DFT results

- amorphous Ge34Sb19Te47: r²SCAN+rVV10 (remark: a learned potential made the glass; this method failed its lab check; its conductivities tend to be low) AF thermal conductivity at 100 K 0.149 W/mK, AF thermal conductivity at 150 K 0.155 W/mK, AF thermal conductivity at 200 K 0.157 W/mK, AF thermal conductivity at 250 K 0.158 W/mK, AF thermal conductivity at 400 K 0.160 W/mK, AF thermal conductivity at 500 K 0.160 W/mK
- amorphous Nb61Si39 oxide: r²SCAN+rVV10 (remark: a learned potential made the glass; the cells have voids; this method failed its lab check; its conductivities tend to be low) AF thermal conductivity at 100 K 0.350 W/mK, AF thermal conductivity at 150 K 0.467 W/mK, AF thermal conductivity at 200 K 0.549 W/mK, AF thermal conductivity at 250 K 0.609 W/mK, AF thermal conductivity at 400 K 0.718 W/mK, AF thermal conductivity at 500 K 0.757 W/mK
- amorphous titanium tantalum oxide (Ta/(Ti+Ta) = 0.14): r²SCAN+rVV10 (remark: a learned potential made the glass; this method failed its lab check; its conductivities tend to be low) AF thermal conductivity at 600 K 1.31 W/mK
- a-Si-Al-O-N (cation ratio Si:Al = 78:22, N/(N+O) = 0.64): r²SCAN+rVV10 (remark: a learned potential made the glass; this method failed its lab check; its conductivities tend to be low) AF thermal conductivity at 600 K 1.59 W/mK
- a-SiAlTiOx (Si:Al:Ti = 64:27:9): r²SCAN+rVV10 (remark: a learned potential made the glass; this method failed its lab check; its conductivities tend to be low) AF thermal conductivity at 600 K 1.04 W/mK
- a-In-Sn-O (cation ratio In:Sn = 59:41): r²SCAN+rVV10 (remark: a learned potential made the glass; this method failed its lab check; its conductivities tend to be low) AF thermal conductivity at 100 K 0.441 W/mK, AF thermal conductivity at 150 K 0.582 W/mK, AF thermal conductivity at 200 K 0.680 W/mK, AF thermal conductivity at 250 K 0.749 W/mK, AF thermal conductivity at 400 K 0.854 W/mK, AF thermal conductivity at 500 K 0.885 W/mK
- amorphous Ge44Si23Se33: r²SCAN+rVV10 (remark: a learned potential made the glass; this method failed its lab check; its conductivities tend to be low) AF thermal conductivity at 600 K 0.253 W/mK
- a-InSnAlZnOx (In:Sn:Al:Zn = 50:28:16:6): r²SCAN+rVV10 (remark: a learned potential made the glass; this method failed its lab check; its conductivities tend to be low) AF thermal conductivity at 100 K 0.424 W/mK, AF thermal conductivity at 150 K 0.562 W/mK, AF thermal conductivity at 200 K 0.660 W/mK, AF thermal conductivity at 250 K 0.728 W/mK, AF thermal conductivity at 400 K 0.834 W/mK, AF thermal conductivity at 500 K 0.866 W/mK